Simulation summary

Formula & Space group & Case & Method & Remark & Result \\
\hline
TiVO$_4$ & Pc, monoclinic & (010) plane strained biaxially by +3%, remaining dimensions unchanged & PW91 & doubtful: the average over energy may be far from the value at the Fermi level itself, and can even change the other way & spin polarization near E$_F$ 95.09 % \\
ZnNi$_2$O$_4$ & Fd$\bar{3}$m, cubic & (111)-plane biaxial strain: +3.6% & DFT (PBEsol) & doubtful: the average over energy may be far from the value at the Fermi level itself, and can even change the other way & spin polarization near E$_F$ 79.73 % \\
La$_2$MoN$_2$O$_2$ & P$\bar{6}$m2, hexagonal & at p = 2.5 GPa & DFT (PBE) & doubtful & spin polarization near E$_F$ -30.86 % \\
MnCoNi$_6$ & P4/mmm, tetragonal & - & DFT (PBEsol) & - & spin polarization near E$_F$ -64.74 %; largest atomic spin magnetic moment 3.163 μ_B \\